Simulation summary

| compound | space group | theory | result |
|---|---|---|---|
| Ca4PI5 | C2/m | DFT-HSE06 | lowest optical phonon at the zone centre (negative if imaginary) 38.49 cm⁻¹ |
| GaAlNP | Pmc21 | DFT-r2SCAN | energy of formation -0.72 eV per atom |
| ScY2AlN4 | P2/m | DFT-PBEsol | bulk modulus 189 GPa |
| GdSnN | P4/nmm | DFT-HSE06 | volume 23.0 Å³ per atom |